Calculated properties

Q: What does DFT-HSE06 give for a single silicon vacancy near the boundary between SiO2 and (001) Si0.75Ge0.25 epitaxially strained to Si (in the Si0.75Ge0.25, 8.9 Å away from interface 2, site bonded to 1 germanium and 3 silicon atoms) (remark: one site in one model; this method missed its lab check)?
A: The one third of the trace of the 73Ge hyperfine tensor A, atom with the most spin, charge state -1 is -132.9 MHz.

Task: estimate the DFT-HSE06 result for missing O atom near the interface of a GeO2 film on Ge(001) (site in the amorphous GeO2 film, 2.5 Å off interface 2, CN = 2 (Ge)) (remark: one site in one model; this method missed its lab check).
Answer: one third of the trace of the 73Ge hyperfine tensor A, atom with the most spin, charge state -1 -579.1 MHz